1. the reaction N2H4* → NH2NH* + H* on Ru(10-15) precovered with 1.8 (EtCp) per nm², 1.69 nm² cell: rev-vdW-DF2 (remark: not checked against measurements) reaction energy (each species adsorbed separately) -0.99 eV
2. adsorbate-free Rh(111), reaction OMe* → H2C=O* + H* (ligand's decomposition on a metal; following MeOH → OMe* + H), 0.99 nm² slab cell: rev-vdW-DF2//r2SCAN+rVV10 (remark: not checked against measurements; its electronic state is in doubt; r2SCAN+rVV10's magnetism here may be an artefact) reaction energy -0.10 eV
3. bond scission in adsorbed CH₂C yielding CHC* + H* on the Ni/Si termination of NiSi(010) (Miller indices for b < a < c): rev-vdW-DF2 (remark: not checked against measurements) reaction energy (each species adsorbed separately) 0.66 eV
4. hydroxylated bixbyite In₂O₃(111) surface with a bridging OH density of 3.4 nm⁻², reaction O-H* + SiH2(NEt2)2 → O-SiH2(NEt2)* + HNEt2 (first ligand exchange), 1.78 nm² slab cell: HSE06-D3(BJ)//r2SCAN+rVV10 (remark: not checked against measurements) reaction energy (from the separated reactants to the separated products) -1.26 eV, reaction energy (from the separated reactants to the separated products, at the best site found) -1.49 eV, reaction energy (from the separated reactants to the adsorbed products, before desorption) -1.51 eV, desorption energy of the gaseous product 0.25 eV
5. CH₃O* dissociation to CH₃* + O* on the CoSi₂(110) surface exposing both Co and Si: RPBE//rev-vdW-DF2 (remark: not checked against measurements) reaction energy (each species adsorbed separately) -0.98 eV
6. hydroxylated HfO₂ (monoclinic) (-111), 2.3 terminal + 2.3 bridging OH/nm^2, reaction O-SiH2(NHtBu)* + H2O → O-SiH2(OH)* + tBuNH2 (co-reactant's ligand exchange; following O-H* + SiH2(NHtBu)2 → O-SiH2(NHtBu)* + tBuNH2; the grafted Si is bonded to two O of the surface), 1.31 nm² slab cell: RPBE//r2SCAN+rVV10 (remark: not checked against measurements; other bonds change too) reaction energy (from the separated reactants to the separated products) -1.17 eV, reaction energy (from the separated reactants to the adsorbed products, before desorption) -0.72 eV, desorption energy of the gaseous product -0.45 eV
7. reaction Ru(cyclo[CCHCHCHCHCH])(chd)* → Ru(chd)* + cyclo[CCHCHCHCHCH]* on Al/Ru-terminated RuAl(110), chd: 1,3-cyclohexadiene: RPBE//rev-vdW-DF2 (remark: this method puts whole depositions too far uphill; an adsorbate's ring lies on the surface, and has nearly left its metal) reaction energy (each species adsorbed separately) 0.32 eV
8. amorphous Al3O3N, reaction Al-N + NH3 → Al-NH2 + H-N of one molecule with one Al-N bond, mean over 3 typical bonds: rev-vdW-DF2 on r2SCAN+rVV10 geometries (remark: the same calculation in r2SCAN+rVV10 missed its lab check on reaction energies; a learned potential made the glass; the search is unsure in glasses with a metal; at some sites the attacked bond doesn't fully break; at some sites it includes a lasting rearrangement of the glass) reaction energy (from the free gas and the empty glass, negative if favourable) 2.07 eV
9. CH₂CC* → CH₂* + C2* on Si/Ti-terminated Ti₅Si₃(0001): rev-vdW-DF2 (remark: not checked against measurements; the program warned about an electronic state; an adsorbed atom has sunk below the surface) reaction energy (each species adsorbed separately) -1.75 eV
10. step in which adsorbed CHCHCHCHCH and adsorbed O react to give adsorbed CHCHCHCHC and adsorbed OH on Pt(111): r2SCAN+rVV10//rev-vdW-DF2 (remark: not checked against measurements) reaction energy (each species adsorbed separately) -0.11 eV
11. the reaction cyclo[CH(O)CHCHCHCHCH]* → C6H6* + O* on W(110): optB88-vdW//rev-vdW-DF2 (remark: not checked against measurements) reaction energy (each species adsorbed separately) -1.86 eV
12. (0001) surface of β-Si₃N₄ covered by 6.0 NH₂ and 6.0 NH per nm², reaction N-SiCl3* + NH2 → N-SiCl2(NH2)* + Cl (ligand's substitution by a radical; following N-H* + SiCl4 → N-SiCl3* + HCl; the grafted Si is bonded to one NH of the surface), 1.50 nm² slab cell: HSE06-D3(BJ)//r2SCAN+rVV10 with a CCSD(T) cluster correction (remark: not checked against measurements) reaction energy (from the separated reactants to the separated products) -0.03 eV
13. the reaction Al(CH3CH(CH2)CH3)2* + Ni(tmeda)Cl2* → Al(CH3CH(CH2)CH3)2Cl* + Ni(tmeda)Cl* on Al-terminated NiAl(100), tmeda: tetramethylethylenediamine: RPBE//rev-vdW-DF2 (remark: this method puts whole depositions too far uphill) reaction energy (each species adsorbed separately) -0.07 eV
14. GeSe₂ (amorphous), reaction Ge-Se + HF → Ge-F + H-Se of one molecule with one Ge-Se bond, for one 2.56 Å Ge–Se bond chosen for its low-energy transition state, attacked Ge coordinated by 2 Se, leaving Se by 2 Ge, Ge–Se–Ge angle 111°: rev-vdW-DF2 on r2SCAN+rVV10 geometries (remark: the same calculation in r2SCAN+rVV10 missed its lab check on reaction energies; a learned potential made the glass) reaction energy (from the free gas and the empty glass, negative if favourable) -0.14 eV
15. step in which adsorbed CH₂ and adsorbed O react to give adsorbed CH and adsorbed OH on Ir(100): optB88-vdW//rev-vdW-DF2 (remark: not checked against measurements) reaction energy (each species adsorbed separately) -0.72 eV
16. Zn₂SiO₄ (amorphous), reaction Si-O + HCl → Si-Cl + H-O of one molecule with one Si-O bond, lowest among the bonds of this kind examined: rev-vdW-DF2 on r2SCAN+rVV10 geometries (remark: the same calculation in r2SCAN+rVV10 missed its lab check on reaction energies; a learned potential made the glass; the search is unsure in glasses with a metal) reaction energy (from the free gas and the empty glass, negative if favourable) -0.28 eV
17. reaction Al(dmap)I* → Al(dmap)* + I* on Al/Cu-terminated θ-CuAl2(101), dmap: 1-dimethylamino-2-propoxide: RPBE//rev-vdW-DF2 (remark: this method puts whole depositions too far uphill) reaction energy (each species adsorbed separately) -0.05 eV
18. La₂O₃ (amorphous), reaction La-O + H2 → La-H + H-O of one molecule with one La-O bond, local geometry of one site picked for low-energy transition and final states: 2.39 Å bond from the attacked La (6 O ligands) to the leaving O (bound to 3 La, angles to the bond 105° and 106°): r2SCAN+rVV10 (remark: this method missed its lab check on reaction energies; a learned potential made the glass; other bonds change too; the search is unsure in glasses with a metal; the attacked bond doesn't fully break) reaction energy (from the free gas and the empty glass, negative if favourable) -0.83 eV
19. TiSi₂O₆ (amorphous), reaction Si-O + NH3 → Si-NH2 + H-O of one molecule with one Si-O bond, arithmetic mean across 3 typical bonds: r2SCAN+rVV10 (remark: this method missed its lab check on reaction energies; a learned potential made the glass; the search is unsure in glasses with a metal; at some sites the attacked bond doesn't fully break; at some sites it includes a lasting rearrangement of the glass) reaction energy (from the free gas and the empty glass, negative if favourable) 0.68 eV
20. elementary step SiI₃* → SiI₂* + I* on Si-terminated MoSi₂(10-11) (hexagonal phase): RPBE//rev-vdW-DF2 (remark: not checked against measurements; the surface itself rearranges; an adsorbate has partly split) reaction energy (each species adsorbed separately) -0.80 eV
21. reaction Zr(MeCp)2(CH3)* → Zr(MeCp)(CH3)* + (MeCp)* on Si-terminated ZrSi2(021) (axes c < a < b): optB88-vdW//rev-vdW-DF2 (remark: this method puts whole depositions too far uphill) reaction energy (each species adsorbed separately) -0.31 eV
22. (100) surface of β-ZrF₄ with one ZrF₄ unit added, ligand transfer F* + AlCl(CH3)2 → CH3* + AlFCl(CH3), which hands CH3 to the added Zr atom (originally bonded to 6 F), lateral cell area of 1.54 nm²: ωB97M-V//r2SCAN+rVV10 (remark: not checked against measurements; a surface atom is also pulled from its site) reaction energy (from the separated reactants to the adsorbed products, before desorption) -1.40 eV
23. Ge(110) terminated with one F per outermost Ge atom, etch step F(g) → F (on its neighbour Ge), with the surface's Ge-Ge parted (the first reaction of F• near the Ge-Ge chain bond of (*Ge)(*GeF)2GeF), lateral cell area of 1.36 nm²: rev-vdW-DF2//r2SCAN+rVV10 (remark: not checked against measurements) reaction energy (from the separated reactants to the product) -3.26 eV
24. reaction SiH₄* → SiH₃* + H* on Ni-terminated δ-Ni₂Si(100) (axes b < a < c) precovered with 5.7 CO per nm², simulation cell of 1.05 nm² in the surface plane: rev-vdW-DF2 (remark: not checked against measurements; the layer rearranges into a higher form than its reference, and a lower one may exist; it may split as it lands) reaction energy (each species adsorbed separately) 0.04 eV